Computed values

Al4(P2S6)3 (C2); r2SCAN+rVV10; rms displacement u_rms of S along [100] at T = 298 K: 0.096 angstrom; rms displacement u_rms of S along [010] at T = 298 K: 0.097 angstrom; rms displacement of S along c at 298 K: 0.118 angstrom
rhombohedral Cl18 Lu1 Nb6 (#148); r2SCAN+rVV10 (remark: may be too low, without LO-TO splitting); largest phonon frequency in the Brillouin zone: 379 1/cm
tetragonal Al6 Ca4 O16 W1 (#82); r2SCAN (remark: has imaginary modes); minimum phonon frequency (negative if imaginary): -30 1/cm; largest phonon frequency in the Brillouin zone: 976 1/cm; highest long-wavelength LO phonon frequency ω_LO: 976 1/cm
monoclinic As2 S1 Se2 (#12), evaluated at temperature T = 300 K; r2SCAN+rVV10; third-order force as a percentage of the second-order force for classical thermal displacements: 17; percentage of the inverse lifetime of heat-carrying phonons due to four-phonon collisions: 18; percentage of κ_lat carried by phonon coherences: 16
tetragonal ordered CdTe0.5Se0.5 (#115); r2SCAN+rVV10; average linear coefficient of thermal expansion (CTE) at 1000 K: 4.3 ×10⁻⁶ K⁻¹; average linear coefficient of thermal expansion (CTE) at 1300 K: 4.3 ×10⁻⁶ K⁻¹
monoclinic Ca7 Cu1 O12 Pt2 (#5); r2SCAN and HSE06; high-frequency dielectric constant ε_∞: 4.13; ε_ionic: 10.1; index of refraction: 2.03; refractive index anisotropy (Δn): 0.134; reflectance R (hν < E_g): 0.116; electronic polarizability: 33.7 Å³ per formula unit
Cu2InGaTe2Se2 (C2); HSE06+SOC; undoped conductivity σ divided by scattering time τ at 600 K: 0.00068 ×10¹⁸ per Ω m s; undoped conductivity σ divided by scattering time τ at 900 K: 0.020 ×10¹⁸ per Ω m s
ScNbS4 (C2/m); r2SCAN+rVV10 (remark: has imaginary modes); minimum phonon frequency (negative if imaginary): -159 1/cm
tetragonal Cs3 O8 Ta1 (#121); r2SCAN (remark: signs depend on the cell's orientation); bare electronic contribution to r63: 0.57 pm/V; bare electronic contribution to r41: 0.56 pm/V
tetragonal Ga2 Mg1 Te4 (#121); r2SCAN+rVV10 and r2SCAN; 11 component of the elastic stiffness tensor in Voigt notation: 53.0 GPa; 12 component of the elastic stiffness tensor in Voigt notation: 38.4 GPa; 13 component of the elastic stiffness tensor in Voigt notation: 22.3 GPa; 33 component of the elastic stiffness tensor in Voigt notation: 42.4 GPa; 44 component of the elastic stiffness tensor in Voigt notation: 18.8 GPa; 66 component of the elastic stiffness tensor in Voigt notation: 34.1 GPa
monoclinic ordered CaHf0.5Zr0.5O3 (#14); r2SCAN (remark: without LO-TO splitting); highest phonon wavenumber at q = 0 (without LO–TO splitting): 782 1/cm
A15 Mo3Ge (Pm-3n); r2SCAN; maximum phonon energy: 38 meV
monoclinic Ag1 O8 Sc1 W2 (#15), evaluated at temperature T = 600 K; r2SCAN; frequency below which phonons contribute 50% of κ_L in 100 nm grains: 62 1/cm; frequency below which phonons contribute 90% of κ_L in 100 nm grains: 709 1/cm
triclinic Co1 Lu2 O14 S2 Te2 (#2); r2SCAN+U (remark: without LO-TO splitting); highest phonon wavenumber at q = 0 (without LO–TO splitting): 1151 1/cm
monoclinic Ir1 O5 Y1 (#15); r2SCAN; minimum iridium–oxygen bond distance d_min: 1.77 angstrom; minimum yttrium–oxygen bond distance d_min: 2.22 angstrom
rhombohedral Ca2 O16 Ti7 (#148), evaluated at temperature T = 300 K; r2SCAN; κ_L along a: 2.8 W/(m·K); b-axis lattice thermal conductivity: 2.8 W/(m·K); κ_ph ∥ c: 3.8 W/(m·K)